First-principles data

formula; symmetry; system; theory; remark; result; measured
La2Ni3Ge; P-6m2; -; PBEsol; -; ΔEf -0.49 eV atom⁻¹; -
Cu2ZnSnSeTe3; Cm; +1% biaxial strain in the (001) plane; PBEsol; without LO-TO splitting; top zone-centre optical mode 200 cm^-1; -
SrSbH; R3m; -; LDA; -; calculated direct band gap 1.414 eV; -
Al4O4I3Br; Cm; -; HSE06+D3(BJ); -; lowest q = 0 optical phonon frequency ν_opt (minus sign if imaginary) -53.11 cm^-1; -
In2Al2As3P; Pmm2; -; r²SCAN; -; "mass density 4.509 g/cc; ⟨dNN⟩ 2.485 angstrom; a-axis length 4.115 angstrom; b lattice parameter 4.128 angstrom; unit-cell edge length c 11.69 angstrom; average distance from the P site to its 4 nearest neighbors 2.487 angstrom"; -
RbPtO6Br; P312; -; PBEsol; -; "G_VRH 27.51 GPa; Hill-averaged Young's modulus 71.33 GPa; elastic modulus C11 171.1 GPa; elastic modulus C12 79.33 GPa; elastic modulus C13 18.28 GPa"; -
ZrNbRuN3; P6322; -; r²SCAN; -; average DOS within approximately ±0.4 eV of the Fermi level 0.527 states/eV per atom; -
AuSbO2; P21/m; -; r²SCAN; -; ΔEf -0.81 eV atom⁻¹; -
Mo2SiGe; Amm2; -; LAK; -; volume 15.1 Å3/atom; -
Zr3WSSe7; Pm; -; GFN1-xTB (tight binding); doubtful: it relaxed to a cell whose proportions differ from the given one's by over 8%; volume 22.2 Å3/atom; -
BaSn3Pd; I4mm; -; SCAN+rVV10; -; calculated VBM–CBM gap 0.00 eV; -
NiAuBi2; P-3m1; -; PBEsol; doubtful: differences from other cells or methods may come from unequal k-meshes, smearings or other settings; elastic modulus C44 34.05 GPa; -
Al2SnSe; I-42d; biaxial ε∥ = +3%, (110) plane; PET-MAD-S 1.6 (machine-learned potential); -; "E_strained − E_unstrained 15.33 meV/atom; average in-plane stress (tensile positive) 2.962 GPa"; -
enargite-type Cu3PS4; -; -; PBEsol; doubtful; static dielectric constant κ 11.4; -
Mo3Ir; Pm-3n; uniaxially strained by -1% along [111]; HSE12; without LO-TO splitting; top zone-centre optical mode 230 cm^-1; -
KIrSe2; R-3m; -; PET-OMAD-S (machine-learned potential); -; incompressibility 62 GPa; -
SrTiGe; P4/nmm; lattice fixed to that of SrMnGe; PBEsol; -; "⟨dNN⟩ 2.777 angstrom; average distance from the Ti site to its 4 nearest neighbors 2.624 angstrom"; -
NbRh2Al3; P4/mmm; -; PBEsol+DMFT; -; "largest long-lived d-shell local moment in the paramagnetic state 0.030 μB; largest instantaneous d-shell moment m_inst 1.712 μB; quasiparticle mass enhancement 1/Z 1.093"; -
SrTa2Si2C; P4/mmm; -; SOGGA11; -; volume 18.6 Å3/atom; -
HgTaPd; P4/nmm; -; PBEsol; -; volume 17.7 Å3/atom; -
SrNa2SiS3Se; Cm; -; PBEsol; doubtful; conduction-band effective mass 0.27 m₀; -
CdSnZn2Te4; C2/m; biaxial ε∥ = +1%, (010) plane; r²SCAN; -; "average DOS within approximately ±0.2 eV of the Fermi level 0.143 states/eV per atom; E_strained − E_unstrained 1.500 meV/atom; average in-plane stress (tensile positive) 0.895 GPa"; -
K2Na2TiTe4; C222; biaxial ε∥ = +2%, (100) plane; PBEsol; -; "E_strained − E_unstrained 1.300 meV/atom; average in-plane stress (tensile positive) 0.259 GPa"; -
SnB2TiSe6; R-3; -; HSE06; -; "mass density 4.678 g/cc; ⟨dNN⟩ 2.113 angstrom; a-axis length 6.323 angstrom; unit-cell edge length c 20.36 angstrom; average Se-site bond length (first coordination sphere) 1.947 angstrom"; -
Mg3HgS4; Cmmm; -; HISS; -; volume 18.4 Å3/atom; -
CaTaNO2; P4mm; -; r²SCAN; -; volume 13.4 Å3/atom; -
BePb3Sn2Te6; C2/m; -; PET-OMAD-S (machine-learned potential); -; incompressibility 35 GPa; -
Ti2Nb2Ru; R-3m; -; PBEsol; -; lowest q = 0 optical phonon frequency ν_opt (minus sign if imaginary) 159.0 cm^-1; -
Sr5MgS6; C2/m; uniaxially strained by -1.2% along [010]; PBEsol; -; lowest q = 0 optical phonon frequency ν_opt (minus sign if imaginary) 96.12 cm^-1; -
Al2SiO5; Cmcm; -; MACE-MPA-0+D3(BJ) (machine-learned potential); -; ΔEf -3.08 eV atom⁻¹; Al2SiO5 (phase not stated): formation enthalpy = -619.5 kcal/mol (298 K)
SnGe2SiO8; P-4; -; r²SCAN; -; "a-axis length 5.046 angstrom; unit-cell edge length c 7.923 angstrom; mass density 3.458 g/cc; ⟨dNN⟩ 1.710 angstrom"; -
Al2PSb; Pmn21; -; vdW-DF3-opt2; -; volume 24.8 Å3/atom; -